First-principles data

Within r2SCAN+rVV10, MeSH adsorbed on α-quartz SiO2(0001) with 9.7 geminal silanols per nm² (molecularly adsorbed at 0.70 per nm²) is found to have a surface distortion energy of 0.24 eV, an E(adsorbate in adsorbed geometry) − E(relaxed free adsorbate) of 0.00 eV, a ΔE_int of the deformed adsorbate and slab of -0.62 eV, a non-local van der Waals contribution to the adsorption energy of -0.16 eV, a ΔE_ZPE on adsorption of 0.05 eV and a highest adsorbate harmonic frequency of 3150 cm^-1.